First-principles data

When a neutral Sn vacancy (VSn) in BrLa$_{5}$Sn$_{3}$ (No. 193) (36-atom supercell, referenced to the pure elements) is calculated with r2SCAN+SOC (remark: doubtful: it includes the strain energy of another functional's geometry), the energy of formation is 3.29 eV. We ran HSE06 on a Ge$_{2}$Ru$_{3}$Ta(110) slab (No. 123) (8.5 Å thick) and found that its electronic density of states near the Fermi level (within about 0.2 eV) is 0.296 states/eV per atom. We ran r2SCANh on Cs2KRbTe2Se4 (Cm) (remark: doubtful: it includes the strain energy of another functional's geometry) and found that its formation energy referenced to the Cm phases of Cs$_{2}$KRbTe$_{6}$ and Cs$_{2}$KRbSe$_{6}$ is -53.03 meV per atom. We ran PBEsol on a neutral Mn interstitial in TlMnAsI6 (P312) (27-atom cell, from the pure elements) and found that its energy of formation is 0.87 eV. When LaIrCu (C2/m) is calculated with r2SCAN, the cell parameter a is 9.210 Å, the lattice constant b is 5.679 Å and the unit-cell edge length c is 5.018 Å. We ran PBEsol on an Ag$_{2}$Au$_{5}$(001) slab (No. 15) (14.9 Å thick) and found that its E$_{surf}$ is 1.20 J/m^2. We ran PBEsol+DMFT on O$_{4}$PtRu (No. 14) and found that its maximum dynamically screened moment of a d shell in the paramagnetic state is 1.006 μB and its largest instantaneous d-shell magnetic moment is 1.729 μB. We ran HSE06 on a Ge$_{2}$Ni$_{2}$TiZr(11-20) slab (No. 160) (8.1 Å thick) and found that its computed lowest direct band-gap energy E$_{dir}$ is 0.472 eV.